Computed values

When reacted SiH2(NHtBu)2 (split into C8H21N2Si (on Si) and H (on Si)) on bare Si(100) in the p(2×2) buckled-dimer reconstruction (adsorbed at an areal density of 0.42/nm²) is calculated with r2SCAN on r2SCAN+rVV10 geometries (remark: other products may be lower), the vacuum level (VL) shift due to the adsorbate, referenced to the adsorbate-free surface is -0.87 eV.
When Ru(EtCp)2 adsorbed on Ge(100)-(2×1), with one OH and one H on each dimer, and every OH on the same side of the row (coverage 0.78 per nm², intact) is calculated with r2SCAN+rVV10 (remark: not checked against measurements), the binding energy to the surface (negative if bound) is -0.86 eV.
We ran PBEsol + harmonic transition-state theory on rescaled r2SCAN geometries and vibrations on N$_{\mathrm{i}}$ diffusion in hafnium diboride in P6/mmm (along the fastest axis, which lies in the (001) plane, N$_{2}$ pressure of 1 bar, dilute-solution approximation, ignoring compound phases) (remark: not checked against measurements; a lower path may have been missed) and found that its log10 P (permeability in atoms/m/s, T = 100 °C) is -46.3, its log10 P (permeability in atoms/m/s, T = 400 °C) is -17.8 and its log10 P (permeability in atoms/m/s, T = 800 °C) is -4.5.
When O$_{2}$/a-Ta$_{2}$O$_{5}$ with 4.7 surface OH groups per nm² (adsorbed as the whole molecule, 0.79 per square nanometre) is calculated with rev-vdW-DF2//r2SCAN+rVV10 (remark: not checked against measurements; one small patch, and a learned potential made the glass; the surface is metastable, as it has a lower form), the binding energy to the surface (negative if bound) is -0.16 eV.
When a bilayer of GaSe-type Ga2SSe (Se-Ga-Ga-S from the bottom) on HfS2 in AbC CaaC stacking (stacking notation starts at the bottom, capitals mark anions, common in-plane lattice imposed on the layers) is calculated with optB86b-vdW (remark: not checked against measurements; sensitive to the choice of valence shells), the energy relative to AbC AbbA stacking is 68.79 meV per unit cell and the van der Waals gap (distance between facing atomic planes) is 3.647 Å.
When an O atom (bonded to 1 In and 2 Ga; 3.13 Å from the defect) at an O vacancy holding two H (charge 0; as two H on metals; the missing O was bonded to 3 In and 1 Ga; nearest metals Ga at 1.9 Å, In at 2.3 Å, In at 2.4 Å, In at 2.8 Å and Zn at 3.3 Å) in low-density a-InGaZnO$_{4}$ model with ρ = 5.53 g·cm⁻³ is calculated with DFT (r2SCAN) (remark: not checked against measurements; a learned potential made the glass; includes a lasting rearrangement of the glass; with the core hole its sign may differ), the initial-state oxygen 1s core-electron binding energy minus its mean value in the film without defects is 0.33 eV and the change in the atom's initial-state O 1s binding energy on introducing the defect is -0.04 eV.
We ran RPBE on r2SCAN+rVV10 geometries on the TaN/o-HfO$_{2}$/TaN stack in short circuit ((001)-oriented Pca2_1 film, Ta-terminated (111) electrodes) (film thickness 8 cation planes, misfit strain taken up by rock-salt TaN, sharp interfaces, no domain walls, P measured from cubic fluorite) (remark: not checked against measurements; an electrode reconstructed) and found that its normal component of the electric field within the film (negative if directed against the polarisation) is 4.6 MV/cm.
We ran DFT (r2SCAN) on Au segregated to the Σ3(110) twist grain boundary of bcc Mo (segregation site: most compressed Mo, boundary area per solute atom = 0.84 nm²) (remark: this method missed its lab check) and found that its energy of the segregated solute minus that of the solute on a substitutional site in bulk Mo is 0.05 eV.
We ran ωB97M-V/SMD//B3LYP-D4 on the reaction of H$_{2}$O with Ge(OH)(GeH$_{3}$)$_{2}$(OGeH$_{3}$) in water to give GeH$_{3}$(OH) and Ge(OH)$_{2}$(GeH$_{3}$)$_{2}$ (1 M undissociated species in pure water, implicit solvent only) (remark: checked against only a few measurements) and found that its free energy of reaction ΔG$_{r}$ (T = 25 °C) is -5.1 kJ/mol and its electronic energy of reaction is 11.5 kJ/mol.
When an O atom (bonded to 2 Ga and 1 Zn; 2.56 Å from the defect) at interstitial H (charge -1; as a hydroxyl; nearest metals Ga at 2.3 Å, Zn at 2.5 Å, Zn at 2.8 Å, Ga at 2.9 Å and In at 2.9 Å) in amorphous In-Ga-Zn oxide (In:Ga:Zn = 2:3:1) is calculated with DFT (r2SCAN) (remark: such values missed their lab check; a learned potential made the glass; it may ionize in a larger cell; metals trap two of the electrons, and in HSE06 such forms are almost never as stable as charge +1), the ¹⁷O NMR quadrupolar coupling parameter C_Q is 4.72 MHz and the quadrupolar asymmetry is 0.22.
We ran DFT (r2SCAN) on an O atom (bonded to 2 In and 2 Zn; 3.10 Å from the defect) at an O vacancy holding one H (charge -1; as H on metal; the missing O was bonded to 2 In and 2 Zn; nearest metals Zn at 1.9 Å, In at 2.1 Å, Zn at 2.7 Å, In at 3.0 Å and Ga at 3.2 Å) in amorphous indium gallium zinc oxide with an atomic ratio of In:Ga:Zn = 1:1:2 (remark: such values missed their lab check; a learned potential made the glass; metals trap two of the electrons, and in HSE06 such forms are almost never as stable as charge +1; the sign means little, as η is near 1) and found that its ¹⁷O NMR quadrupolar coupling parameter C_Q is 1.81 MHz and its quadrupolar asymmetry is 0.90.
When *SiF$_{2}$I$_{2}$ → *SiF$_{2}$I + *I on Mo$_{5}$Si$_{3}$(110) (Si-terminated) is calculated with optB88-vdW//rev-vdW-DF2 (remark: the same calculation in rev-vdW-DF2 missed its lab check), the activation energy from the adsorbed reactant is 0.13 eV and the energy of the activated complex relative to the reactant in the gas phase is -0.49 eV.
We ran r2SCAN on r2SCAN+rVV10 geometries on a surface Hf atom (bonded to 5 O and N, and to O of the adsorbate; 1.3 Å below the adsorbate-free surface's top heavy atom) beside reacted W(CO)6 (turned into C6H2NO6W (with NH2 from the slab, on Hf)) on aminated monoclinic HfO2(001), with 3.8 bridging NH2 and 3.8 bridging OH per nm² (coverage 0.95 per nm²) (remark: the surface is metastable, as it has a lower form; other products may be lower) and found that its ground-state Bader charge of Hf is 2.61 e and its Bader charge on Hf in the core-hole state, including the charge of the hole is 2.74 e.
We ran ωB97M-V/SMD//B3LYP-D4 with no outer waters on [Pd(C$_{2}$O$_{4}$)(OH)(H$_{2}$O)]⁻(aq) (square planar, singlet, ligand bound by 2 carboxyl O; ligand, in any protonation state: oxalate) and found that its min. WBI, Pd–O(ligand carboxyl) is 0.30, its largest Wiberg index of the Pd–O bonds to carboxyl donor atoms is 0.37, its WBI(Pd–OH) is 0.48 and its Wiberg bond order between Pd and coordinated water is 0.25.
We ran r2SCAN on HSE06 geometries on Ti on Ga's site in zinc-blende GaP in F-43m (charge 0, spin 1/2, about D2 symmetry, nucleus: Ti with 4 P at 2.42 to 2.43 Å, part of the defect and with the most spin) (remark: not checked against measurements) and found that its ⁴⁷Ti quadrupolar coupling constant is 31.5 MHz.
When substitutional Rh on the Cd site in Mg$_{3}$CdTe$_{4}$ in P$\bar{4}$3m (chemically ordered alloy) is calculated with hybrid DFT (HSE06), the minimum Rh–Te interatomic distance in charge state -1 is 2.69 Å and the displacement of Rh from the lattice site in charge state -1 is 0.26 Å.
When the reaction In(OH)2* + F* + H2O(g) → In(OH)3* + HF(g) at a top In atom (originally bonded to 3 O and 3 F) on fluorinated bixbyite In2O3(111), with 3.4 F per nm² (1.78 nm² cell) is calculated with rev-vdW-DF2//r2SCAN+rVV10 (remark: not checked against measurements), the ligand uptake energy (negative = exothermic) is 0.23 eV.
When the reaction Ni(iPr-dad)2* → Ni(CH3CH(CH3)NCHCHNC(CH3)CH3)(iPr-dad)* + H* on Al-terminated Ni2Al3(10-11) (iPr-dad: 1,4-diisopropyl-1,4-diazabutadiene) is calculated with rev-vdW-DF2 (remark: this method missed its lab check; a reactant or product has no intact minimum), the activation energy from the adsorbed reactant is 1.04 eV and the energy of the activated complex relative to the reactant in the gas phase is -1.50 eV.
When a Zn atom (bonded to 4 O; 3.20 Å from the defect) at two interstitial H from a split H2 (charge 0; as one H on metal and a hydroxyl; the metals nearest to either H are Zn at 1.7 Å, Zn at 1.8 Å, Zn at 2.2 Å, In at 2.6 Å and In at 2.8 Å) in amorphous In-Ga-Zn oxide (In:Ga:Zn = 2:1:3) is calculated with HSE06 on r2SCAN geometries (remark: such values missed their lab check; a learned potential made the glass), the ⁶⁷Zn NQCC (C_Q) is 18.7 MHz.
When an O atom (bonded to 2 In and 2 Ga at 1.91 to 2.39 Å) in amorphous In-Ga-O with In:Ga = 1:2 (no defects, quench #3) is calculated with LAK on r2SCAN geometries (remark: such values missed their lab check; a learned potential made the glass), the ¹⁷O NMR quadrupolar coupling parameter C_Q is 2.66 MHz.
We ran r2SCAN-D4/SMD//B3LYP-D4 with 12 explicit outer waters on the electrode reaction [Ce(SO$_{4}$)(H$_{2}$O)$_{7}$]²⁺ + e⁻ → [Ce(SO$_{4}$)(H$_{2}$O)$_{7}$]⁺ (aq) (ligand, in any protonation state: sulfate) (remark: the method's mean absolute error on like measurements is 0.30 V; Ce's f orbital was held fixed, which can move it by several kJ/mol) and found that its E° vs SHE is 1.00 V.
We ran r2SCAN on r2SCAN+rVV10 geometries on a Cl atom (bonded to W; Cl-W 2.36 Å) of intact adsorbed WCl5 on uncovered (111) face of CoSi$_{2}$ with a terminal silicon–cobalt–silicon trilayer (adsorbed at an areal density of 0.91/nm²) (remark: may be in another magnetic state; at best metastable, as a reacted form is lower) and found that its ground-state Bader charge of Cl is -0.53 e.
We ran ωB97X-D3(BJ) on gaseous Sb(OH)(OiPr)2⁻ (doublet, anion of: hydroxodiisopropoxoantimony) and found that its distance from the Sb centre to the nearest ligand O atom is 1.993 Å, its longest Sb–O distance from the central atom to a ligand is 2.197 Å, its O-Sb-O bond angle (min.) is 77 degrees and its largest angle subtended at Sb by two O atoms is 163 degrees.
When the gas-phase ion-pair formation e⁻ + Sc(OAc)3 → Sc(OAc)2⁺ + OAc⁻ + e⁻ is calculated with r2SCAN-D4//ωB97X-D3(BJ) (remark: not checked against measurements), the minimum energy thermochemically required for the reaction at 0 K is 8.09 eV.